First-principles data

formula  symmetry  case  functional  remark  result
Ge2 Ni1 Pt1 Si2  R3̄m, #166  +2.4% axial strain in the [0001] direction  HSE  -  mean atomic volume 15.7 Å³ per atom
calcium aluminum gallium telluride (Ca₂Al₃GaTe₈)  Pm, #6  -  optB88-vdW  doubtful: it includes the strain energy of another functional's geometry  formation enthalpy -0.80 eV per atom
C1 Si7  Amm2, #38  using the Ge₇C cell parameters  r²SCAN  without LO-TO splitting  top zone-centre optical mode 547 1/cm
Ag2 S2 Se1 Sr2  C2/m, #12  -  PET-OMat-S (machine-learned potential)  -  G_H 22.66 GPa; VRH Young's modulus 58.19 GPa; maximum zone-centre phonon frequency ω_max of the modelled cell 238.5 1/cm; isotropic Poisson ratio (VRH) 0.284; longitudinal sound velocity v_l (polycrystalline) 3.919 km/s; polycrystalline transverse sound velocity 2.153 km/s
Se1 Sn4 Te5 Zn2  P3m1, #156  -  HSE  -  calculated band gap 0.00 eV
barium arsenide (Ba₄As)  Pm3̄m, #221  -  SevenNet-0 (machine-learned potential)  -  G_H 7.11 GPa; VRH Young's modulus 20.18 GPa; c11 50.84 GPa; c12 37.30 GPa; c44 7.34 GPa; isotropic Poisson ratio (VRH) 0.420
Li2 S1 Te3 Tl2  C2, #5  (001)-plane biaxial strain: -1%  HSE  -  lowest zone-centre optic mode frequency (negative when imaginary) 41.78 1/cm
stannite copper zinc germanium sulfide  I4̄2m, #121  +0.8% axial strain in the [001] direction  MACE-MPA-0+D3(BJ) (machine-learned potential)  -  mean atomic volume 18.4 Å³ per atom